Calculated properties

Formula  Symmetry  System  Functional  Remark  Magnetic moment [μB/atom]
BaRhAsO6  P-31c  -  HSE06  -  0.22
chromium monosilicide  Pm-3m  -  PBEsol  -  0.46
MnGe4S5  I4  spins alternating (101) planes  r2SCAN  -  0.00
Ta2Co7  C2/m  on the lattice of Hf2Co7  r2SCAN  -  1.13
rubidium manganese bismuth chloride RbMnBiCl6  P312  -  TASK  -  0.56
hafnium tantalum vanadium sulfide HfTa2VS8  P2/m  -  rVV10  -  0.15
Nb5MoCo4 intermetallic  P4/mmm  at the lattice parameters of Nb5MoRu4  PBEsol  doubtful: the cell isn't fully relaxed  0.32
Y2FeAu intermetallic  P4/mmm  (001) in-plane biaxial strain of -1.5%  PBEsol  doubtful  0.01